compound & case & functional & remark & result \\
\hline
gaseous SeCl4⁺ & doublet, in loosely held pieces, cation of: selenium tetrachloride & ωB97X-D3(BJ) & - & ZPE 0.133 eV; min. harmonic vib. freq. 48 1/cm; highest harmonic frequency 472 1/cm \\
gaseous thd & name: the neutral radical of the 2,2,6,6-tetramethyl-3,5-heptanedionato ligand & ωB97X-D3(BJ) & - & ZPE 7.629 eV \\
gaseous BaH2⁺ & doublet, rearranged, cation of: barium dihydride & ωB97X-D3(BJ) & - & ZPE 0.317 eV \\
gaseous ClOF & name: fluorooxochlorine & ωB97X-D3(BJ) & - & ZPE 0.133 eV \\
gaseous CrOBr⁺ & triplet, cation of: bromooxochromium & ωB97X-D3(BJ) & a ground state's spin is unsure & ZPE 0.108 eV \\
gaseous Zn(NEt2) & name: (diethylamido)zinc & ωB97X-D3(BJ) & - & ZPE 3.760 eV \\
gaseous Sb(SH)2⁺ & singlet, cation of: bis(sulfanyl)antimony & ωB97X-D3(BJ) & - & ZPE 0.543 eV; min. harmonic vib. freq. 137 1/cm; highest harmonic frequency 2722 1/cm \\
gaseous Y(OMe)3 & name: trimethoxoyttrium & ωB97X-D3(BJ) & - & ZPE 3.351 eV \\
gaseous SnF4(NHMe2) & name: (dimethylamine)tetrafluorotin & ωB97X-D3(BJ) & - & ZPE 2.863 eV \\
gaseous RuH4⁻ & doublet, anion of: ruthenium tetrahydride & ωB97X-D3(BJ) & - & ZPE 0.600 eV; min. harmonic vib. freq. 166 1/cm; highest harmonic frequency 2062 1/cm \\
gaseous CH2ClCH2Cl⁺ & doublet, cation of: 1,2-dichloroethane & ωB97X-D3(BJ) & - & ZPE 1.604 eV; min. harmonic vib. freq. 182 1/cm; highest harmonic frequency 3223 1/cm \\
gaseous Ir(C5Me5) & name: (pentamethylcyclopentadienyl)iridium & ωB97X-D3(BJ) & a ground state's spin is unsure & ZPE 6.041 eV \\